Simulation summary

Within PBEsol+D3(BJ)-ATM, cubic lutetium niobate (space group #216) is found to have a formation energy of -2.8 eV per atom.